Simulation summary

Formula & System & Theory & Remark & Result \\
\hline
V_Mo on the Si-terminated C11b MoSi2(101) surface & ideal cut, lowest-energy termination & r²SCAN & not checked against measurements; its lowest form is Si vacancy plus Si on Mo's site; a lower path may exist; may depend on the cell's size; may not be converged with the cell's size; uses lower magnetic states in which it wasn't relaxed; this ideal face wouldn't be stable in equilibrium; an unusually large prefactor, for which the harmonic approximation is untested & Vineyard prefactor for hopping across [010] 3500 THz \\
free-standing (101) slab of polar orthorhombic (Pca21) ZrO2 with 8 cation layers & polar axis c, with 1 × (Cl⁻ added on the positive face and H⁺ added on the negative face) per 37 Å² cell & r2SCAN on r2SCAN+rVV10 geometries & not checked against measurements; the bare film is only metastable & formation energy per pair of surface charges from the clean film and HCl (negative when energetically favoured) -3.641 eV \\
pristine Ru(0001) slab & band of the up-and-down vibration of H bonded to three Ru (mixed with the in-plane vibration of H bonded to three Ru; 3 modes per cell) at the reacting site before the step SiH2* → SiH* + H* (earlier: SiH4 dissociates at its bond to H, then the fragment gives H to the face), 1.0 nm² cell & r2SCAN+rVV10 & one H had left the Si atom beforehand, which the equation doesn't show & participation of the named motion in the band 76 % \\
the reaction 10/3 Al(CH3CH(CH2)CH3)3(g) + RuCl4(g) → RuAl2(s) + 4/3 AlCl3(g) + 10 CH3C(CH2)CH3(g) + 5 H2(g) & - & CCSD(T) with measured sublimation enthalpies and rev-vdW-DF2's formation energy of the solid & - & ΔH(298 K) of reaction -2.87 eV \\
α-AlF3(01-12) with one extra AlF3 formula unit & ligand transfer F* + TiCl4 → Cl* + TiFCl3, which hands Cl to the added Al atom (originally bonded to 5 F; already with 2 Cl in place of as many F), 1.92 nm² cell & ωB97M-V//r2SCAN+rVV10 & not checked against measurements; other bonds change too; the product has a lower form & overall reaction energy, separated reactants to separated products 0.82 eV; desorption energy of the volatile product 2.03 eV \\
CHCCHCHC(ads) → CCHCHC(ads) + CH(ads) on Pt(111) & - & r2SCAN+rVV10//rev-vdW-DF2 & not checked against measurements & ΔrE for separately adsorbed species -0.67 eV \\
a-Ga2O3 & O atom (bonded to 3 Ga; 2.65 Å from the defect) at an O vacancy holding one H (charge +1; as H on metal; the missing O was bonded to 3 Ga; nearest metals Ga at 1.9 Å, Ga at 2.2 Å, Ga at 2.6 Å, Ga at 2.7 Å and Ga at 2.9 Å) & r²SCAN & not checked against measurements; a learned potential made the glass; without the cell's charged background, about 0.2 eV higher per unit of positive charge; with the core hole its sign may differ & initial-state O 1s binding energy relative to the average for oxygen in the defect-free film 0.62 eV; change in the atom's initial-state O 1s binding energy on introducing the defect 0.18 eV \\
an extra Cl atom in amorphous Ta50N32O18 & in one cell, at the most stable site, with nearby atoms Ta 2.47, Ta 2.55, Ta 2.75, Ta 2.77 Å away & r²SCAN & a most stable site has a host atom moved to another place, and a lower one may have been missed; a learned potential made the glass & Bader atomic charge q(Cl) -0.68 e; estimated chlorine partial volume v_Cl -1.4 Å³; greatest distance moved by a host atom (one of the nitrogen atoms) 3.48 Å \\
amorphous gallium-zinc oxide (1:1 Ga:Zn) & O atom (bonded to 1 Ga and 2 Zn; 3.38 Å from the defect) at an O vacancy (charge +2; the missing O was bonded to 4 Zn; nearest metals Zn at 1.8 Å, Zn at 2.1 Å, Zn at 2.4 Å, Zn at 2.5 Å and Ga at 3.0 Å) & HSE06 on r2SCAN geometries & such values missed their lab check; a learned potential made the glass & NQCC C_Q for ¹⁷O 5.60 MHz \\
sapphire (aluminium oxide) & W substituting for Al (WAl), net spin 3 μB at charge 0 and 2 μB at charge -1 & HISS & a lower electronic state was found; a lower state was found; such values missed their lab check & vertical emission energy for radiative electron capture at charge state 0 0.31 eV; Franck-Condon photoionization energy for electron release from charge -1 2.95 eV; vertical emission energy for radiative hole capture at charge state -1 6.49 eV; vertical optical transition energy for hole ionization at q = 0 9.14 eV \\
bare NiAl(110) surface & ordered monolayer of the amine C4H11N (R-NH2 → RNH2*, R = butyl) & rev-vdW-DF2 & not checked against measurements; a small difference, which magnifies errors & ΔE per added molecule (3.46 → 4.33 molecules/nm², ΔE < 0 favorable) -0.7 eV \\
hexagonal boron nitride & B vacancy complexed with C substituting for B (VB–CB), at the measured lattice, charge -1, spin 1/2, about Cs symmetry, nucleus: B with 3 N at 1.40 to 1.49 Å, 3.75 Å from the atom with the most spin & HSE06 & - & ¹¹B quadrupolar coupling constant CQ 3.43 MHz; EFG asymmetry (Vxx − Vyy)/Vzz 0.43; N↑ − N↓ in the atom's Voronoi cell 0.012 electrons; integrated s spin density inside the atomic PAW sphere 0.002 electrons; Np↑ − Np↓ in the atom's PAW sphere 0.003 electrons \\